DFT results

crystal  space group  system  functional  remark  result
N8 Nb4 Ta3 Zr1  #156  +0.5% biaxial strain in the (0001) plane  r²SCAN  -  a-axis lattice constant 2.999 Å; lattice parameter c 22.34 Å; density ρ 10.66 g/cm^3; avg. NN distance rNN 2.211 Å; shortest bond length from Nb to its first coordination sphere 2.182 Å; first-shell Nb bond distance (max.) 2.237 Å
Cl6 Te1 Tl2  #225  +2% uniaxial strain along [001], other dimensions held  PET-MAD-S 1.6 (machine-learned potential)  -  strain energy per atom 0.898 meV atom⁻¹; applied uniaxial stress (σ > 0 for tension) 0.491 GPa
Mo7 Ti1  #10  +3.6% shear strain between [100] and [010]  GGA-PBE  -  avg. NN distance rNN 2.705 Å; shortest bond length from Mo to its first coordination sphere 2.701 Å; first-shell Mo bond distance (max.) 2.771 Å
tetragonal SrSnO3  I4/mcm  +2.25% uniaxial strain along [001]  GGA-PBEsol  -  strain energy per atom 4.510 meV atom⁻¹; applied uniaxial stress (σ > 0 for tension) 4.888 GPa
O9 Pb3 Ti2 Zr1  #6  -1.5% uniaxial strain along [010]  GGA-PBEsol  -  a-axis lattice constant 5.851 Å; lattice parameter b 3.900 Å; lattice parameter c 8.970 Å; density ρ 7.966 g/cm^3; avg. NN distance rNN 2.014 Å; shortest bond length from Zr to its first coordination sphere 1.957 Å
In2 N8 Sc5 Y1  #160  +1.5% uniaxial strain along [11-20]  r²SCAN  -  hole effective mass (harmonic mean over directions) 0.454 m0; strain energy per atom 2.806 meV atom⁻¹; applied uniaxial stress (σ > 0 for tension) 4.934 GPa
InGaAlN3  Cc  -  GGA-PBE  doubtful: it includes the strain energy of another functional's geometry  formation energy -0.49 eV/atom
Mo1 S2 Se6 W3  -  two-dimensional (2D) nanosheet  revPBE  -  theoretical direct gap Eg,dir 1.563 eV
InLi7O4  C2/m  -  SevenNet-l3i5 (machine-learned potential)  -  formation energy -1.39 eV/atom
Co2 Pt3 Si10  #139  at 1.5 GPa  r²SCAN  -  a-axis lattice constant 3.848 Å; lattice parameter c 29.01 Å; density ρ 7.609 g/cm^3; avg. NN distance rNN 2.366 Å; shortest bond length from Si to its first coordination sphere 2.307 Å; first-shell Si bond distance (max.) 2.721 Å
PbZnSeTe  R3m  on the lattice of CdZnSeTe  GGA-PBE  -  theoretical direct gap Eg,dir 1.262 eV
Cu3 In7 Ni4  #156  -  DFT-LDA  doubtful  average DOS within approximately ±0.4 eV of the Fermi level 0.757 states/eV per atom